Calculated properties

Y2PdAs2 in P63mc, (11-20) surface, 8.5 Å film by hybrid DFT (HSE06) -> calculated E<sub>gap</sub> 0.5 eV
NiV2Se4 in C2/m by DFT (LDA) -> calculated E<sub>gap</sub> 0.0 eV
AgLaOSe in No. 129, (100) surface plane, film thickness 10.2 Å by hybrid DFT (HSE06) -> calculated E<sub>gap</sub> 1.6 eV
ZnCu<sub>6</sub> in No. 148, (10-11) surface plane, film thickness 8.5 Å by hybrid DFT (HSE06) -> calculated E<sub>gap</sub> 0.0 eV
gamma′-GaSe in R-3m by r2SCAN+D3(BJ) -> calculated E<sub>gap</sub> 1.3 eV; vs measured: GaSe (phase not stated): band gap 2.05 eV (298 K)
ZnCsBr<sub>3</sub> in No. 12, (110) surface plane, film thickness 7.7 Å by HSE12s -> calculated E<sub>gap</sub> 5.3 eV
Al<sub>2</sub>Ga<sub>3</sub>PSb<sub>4</sub> in No. 160, (11-20) surface plane, film thickness 4.2 Å by DFT (r2SCAN) -> calculated E<sub>gap</sub> 1.6 eV
InPS<sub>3</sub> in No. 71 by hybrid DFT (HSE06) -> calculated E<sub>gap</sub> 2.5 eV
AlTlFr<sub>2</sub>F<sub>6</sub> in No. 225, (110) surface plane, film thickness 9.6 Å by HISS -> calculated E<sub>gap</sub> 5.8 eV
Ba4Sr3MgSi4 in Pm by optB88-vdW (remark: doubtful: the gap is so narrow that the bands may be crossed or inverted) -> calculated E<sub>gap</sub> 0.1 eV
SrNi2In2, (001) film, about 10 Å thick (on the ordered crystal's own axes), with Sn for the outermost In by hybrid DFT (HSE06) -> calculated E<sub>gap</sub> 0.0 eV
Ga<sub>2</sub>BN<sub>2</sub>P in No. 44 by hybrid DFT (HSE06) -> calculated E<sub>gap</sub> 2.1 eV
Sc<sub>2</sub>Sr<sub>2</sub>BaO<sub>6</sub> in No. 139 by HSEsol -> calculated E<sub>gap</sub> 3.3 eV
AgPd<sub>2</sub>Hf in No. 123 by N12 -> calculated E<sub>gap</sub> 0.0 eV
In<sub>2</sub>Pd<sub>4</sub>ZrHf in No. 187 by DFT-PBEsol -> calculated E<sub>gap</sub> 0.0 eV
InPd<sub>2</sub>La<sub>3</sub>Mg<sub>3</sub> in No. 189, (10-10) surface plane, film thickness 19.6 Å by r2SCAN+SOC -> calculated E<sub>gap</sub> 0.0 eV